DFT results

Task: estimate the PBEsol result for MgCd2Zn3O6 (No. 8).
Answer: mean distance from Mg to its 4 nearest neighbours 1.958 Å and mean distance from Cd to its 4 nearest neighbours 2.161 Å